DFT results

Crystal & System & Functional & Remark & Minimum energy thermochemically required for the reaction at 0 K [eV] \\
\hline
dissociative electron attachment to gas-phase W(CO)4(PH3) producing W(CO)3(PH3)⁻ and CO & - & r2SCAN-D4//ωB97X-D3(BJ) & not checked against measurements & 0.48 \\
the gas-phase dissociative ionization e⁻ + Ir(C5Me5)(CO)2 → Ir(C5Me5)(CO) + CO⁺ + 2 e⁻ & - & r2SCAN-D4//ωB97X-D3(BJ) & not checked against measurements; a ground state's spin is unsure & 16.85 \\
the gas-phase dissociative ionization e⁻ + SnOI2 → SnI2⁺ (rearranged) + O + 2 e⁻ & - & ωB97M-V//ωB97X-D3(BJ) & not checked against measurements & 11.20 \\
process SeO2Br(g) + e⁻ → SeO2(g) + Br⁺(g) + 2e⁻ & - & CCSD(T)//ωB97X-D3(BJ) & not checked against measurements & 11.69 \\
dissociative electron attachment to gas-phase Rh(SiH3)(CO)4 producing Rh(SiH3)(CO)3⁻ and CO & - & PBE0-D3(BJ)//ωB97X-D3(BJ) & not checked against measurements & -0.82 \\
gas-phase dissociative electron attachment e⁻ + Co(MeCp)(CO) → Co(MeCp)⁻ + CO & - & B2GP-PLYP-D3(BJ)//ωB97X-D3(BJ) & not checked against measurements; spin-contaminated & 1.38 \\
the gas-phase dissociative electron attachment e⁻ + RhF(NH2) → RhF + NH2⁻ & - & ωB97M-V//ωB97X-D3(BJ) & not checked against measurements; a ground state's spin is unsure & 2.01 \\
dissociative electron attachment to gas-phase GaH2(OH) yielding GaH(OH)⁻ + H & - & CCSD(T)//ωB97X-D3(BJ) & not checked against measurements & 1.95 \\
gas-phase dissociative electron attachment e⁻ + Rh(dmae) → Rh + dmae⁻ & dmae: 2-dimethylaminoethoxo & B2GP-PLYP-D3(BJ)//ωB97X-D3(BJ) & not checked against measurements; a ground state's spin is unsure; an atom's spin-orbit lowering may be too small & 1.53 \\
the gas-phase dissociative ionization e⁻ + CFClBr → CFCl + Br⁺ + 2 e⁻ & - & ωB97M-V//ωB97X-D3(BJ) & not checked against measurements & 13.44 \\
gas-phase ion-pair formation e⁻ + Ti(NMe2)2(OH)2 → Ti(NMe2)2(OH)⁺ + OH⁻ + e⁻ & - & B2GP-PLYP-D3(BJ)//ωB97X-D3(BJ) & not checked against measurements & 8.98 \\
the gas-phase ion-pair formation e⁻ + SiMe2Br2 → SiMeBr2⁺ + CH3⁻ + e⁻ & - & B2GP-PLYP-D3(BJ)//ωB97X-D3(BJ) & not checked against measurements & 10.96 \\
gas-phase dissociative ionization e⁻ + InMe3 → InMe2⁺ + CH3 + 2 e⁻ & - & r2SCAN-D4//ωB97X-D3(BJ) & not checked against measurements & 8.31 \\
gas-phase dipolar dissociation e⁻ + CF3CHO → CF3⁻ + HCO⁺ + e⁻ & parent molecule: trifluoroacetaldehyde & PBE0-D3(BJ)//ωB97X-D3(BJ) & not checked against measurements & 10.29 \\
gas-phase electron–ZrCl3(NH2) collision process yielding the ZrCl2(NH2)⁺ fragment ion, a neutral Cl atom and 2 free electrons & - & PBE0-D3(BJ)//ωB97X-D3(BJ) & not checked against measurements & 12.03 \\
e + MoCl5(NH2) → NH2 + MoCl5+ + 2e (dissociative ionization, gas phase) & - & r2SCAN-D4//ωB97X-D3(BJ) & not checked against measurements & 10.44 \\
dissociative electron attachment to gas-phase CH3CF2 producing CF2⁻ and CH3 & parent molecule: 1,1-difluoroethyl radical & B2GP-PLYP-D3(BJ)//ωB97X-D3(BJ) & not checked against measurements & 2.36 \\
gas-phase dissociative electron attachment e⁻ + tBuNH2 → CH3C(CH2)(CH3)NH2 + H⁻ & parent molecule: tert-butylamine & CCSD(T)//ωB97X-D3(BJ) & not checked against measurements & 3.60 \\
gas-phase dissociative electron attachment e⁻ + TaCl4(NHMe) → TaCl3(NHMe)⁻ + Cl & - & ωB97M-V//ωB97X-D3(BJ) & not checked against measurements; a ground state's spin is unsure; spin-contaminated & 2.44 \\
process HCOF(g) + e⁻ → HCO(g) + F⁺(g) + 2e⁻ & - & B2GP-PLYP-D3(BJ)//ωB97X-D3(BJ) & not checked against measurements & 22.42 \\
e + InH2(OH2) → H2O + InH2+ + 2e (dissociative ionization, gas phase) & - & ωB97M-V//ωB97X-D3(BJ) & not checked against measurements & 7.01 \\
process AlHF2(g) + e⁻ → AlHF(g) + F⁺(g) + 2e⁻ & - & PBE0-D3(BJ)//ωB97X-D3(BJ) & not checked against measurements & 23.93 \\
gas-phase ion-pair formation e⁻ + GaMe(OH)2 → GaMe(OH)⁺ + OH⁻ + e⁻ & - & PBE0-D3(BJ)//ωB97X-D3(BJ) & not checked against measurements & 9.47 \\
gas-phase ion-pair formation e⁻ + InMe(OMe)2 → InMe(OMe)⁺ + OCH3⁻ + e⁻ & - & PBE0-D3(BJ)//ωB97X-D3(BJ) & not checked against measurements & 8.06 \\